At the PBEsol level, a Mn-on-Sn substitution in hexagonal La5Sn3O (#193) (site fraction 1/12) shows an energy of substitution of 3.22 eV. At the PET-OMat-S (machine-learned potential) level, an Ag-on-Mn substitution in B2 NiMn (site fraction 1/16) shows an energy of substitution of 0.72 eV. At the HSE06 level, a Li-on-W substitution in hexagonal WAl5 (#182) (site fraction 1/8) (remark: doubtful) shows an energy of substitution of 1.79 eV. According to r2SCAN, P substituting for C (site 3 of 3) in Hf3Zr2C3N2 (Cm) (1 in 9) has an energy of substitution of 1.13 eV. According to r2SCAN, a Ti-on-Sc substitution (next to 2 As, 3 Sb and 1 Te) in monoclinic Sc4Sb2AsTe (#10) (site fraction 1/16) has an energy of substitution of 1.57 eV. According to r2SCAN+SOC, an As-on-Si substitution in tetragonal CaPdAlSi2 (#119) (site fraction 1/18) (remark: doubtful: it includes the strain energy of another functional's geometry) has an energy of substitution of 0.00 eV. At the r2SCAN level, a Li-on-Ga substitution in tetragonal Sc2ZnGa (#123) (site fraction 1/8) shows an energy of substitution of 1.34 eV. At the N12 level, a Sc-on-Lu substitution (site 2 of 3) in rhombohedral lutetium(III) telluride (#148) (site fraction 1/12) (remark: doubtful: it includes the strain energy of another functional's geometry) shows an energy of substitution of 0.28 eV. According to r2SCAN+D3(BJ)-ATM, a Sr-on-Rb substitution in tetragonal RbNaMg2P2 (#99) (site fraction 1/8) has an energy of substitution of 0.17 eV. At the SCAN+rVV10 level, a Nb-on-Ge substitution (6-fold site) in orthorhombic CaGe2O5 (#55) (site fraction 1/8) (remark: doubtful: it includes the strain energy of another functional's geometry) shows an energy of substitution of -2.12 eV. According to PBEsol, a P-on-Ge substitution in orthorhombic Sn4GeSi3 (#38) (site fraction 1/4) has an energy of substitution of 0.16 eV. At the rev-vdW-DF2 level, a C-on-B substitution in tetragonal BaAg2BSe4 (#121) (site fraction 1/4) (remark: doubtful: it includes the strain energy of another functional's geometry) shows an energy of substitution of 2.45 eV.